DFT results

[DFT-r2SCAN] W17O47 (P2/m): DOS near E_F (about ±0.4 eV) = 0.217 states/eV per atom